DFT results

Calculations on an O atom (of a hydroxyl; neighbours Zn at 1.97 Å (which has 4 O), Ga at 2.21 Å (5 O), In at 2.25 Å (6 O); H at 0.968 Å; 0.97 Å from the defect) at interstitial H (charge +1; as a hydroxyl; nearest metals Zn at 2.5 Å, Ga at 2.7 Å, In at 2.8 Å, Zn at 2.9 Å and Zn at 3.0 Å) in low-density a-InGaZnO₄ (ρ = 5.53 g/cm³) with DFT (r2SCAN) (remark: not checked against measurements; a learned potential made the glass; without the cell's charged background, about 0.2 eV higher per unit of positive charge; with the core hole its sign may differ) yield an initial-state oxygen 1s core-electron binding energy minus its mean value in the film without defects of 1.28 eV and a ΔEB(O 1s, initial state) with respect to the same site in the defect-free cell of 1.81 eV.